InGaO3(0001) [P63/mmc]/MgAl2O4(111) [Fd-3m] heterostructure | r2SCAN+rVV10 with HSE06 band edges | VBO (film − the substrate): -1.68 eV | CBO (film − the substrate): -5.66 eV
I-42d AgAlTe2(110) on F-43m GaSb(110) | r2SCAN+rVV10 with HSE06 band edges (remark: not checked against measurements) | VBO (film − the substrate): -0.86 eV | CBO (film − the substrate): 0.48 eV